r2SCAN gives Ca3Ga2Sn2 (space group Immm, #71) an imaginary dielectric function ε2 (interband only) at 3 eV of 14 and an imaginary dielectric function ε2 (interband only) at 5 eV of 6.3.
r²SCAN+rVV10 predicts that Y8Ge3PSe3 (space group R-3m, #166) has an imaginary dielectric function ε2 (interband only) at 3 eV of 7.6 and an imaginary dielectric function ε2 (interband only) at 5 eV of 7.6.
r2SCAN gives CaB2S4 (space group Cc, #9) an energy separation ΔE to the next valence band of 0.25 eV.
r2SCAN gives ordered Mg0.5Zn0.5Pt (space group Cmmm, #65) a Drude plasma frequency of 7.27 eV, an RMS Fermi velocity of 11.9 ×10⁵ m/s, an interconnect figure of merit ρλ of 11.7 ×10⁻¹⁶ Ω m², a lowest plasma frequency ωp of 6.55 eV, a largest principal value of ωp of 8.38 eV and a ρ0λ along the best axis of 8.76 ×10⁻¹⁶ Ω m².